## Mo3Zr2N5 (R-3m)
r²SCAN results
average DOS within approximately ±0.2 eV of the Fermi level: 0.459 states/eV per atom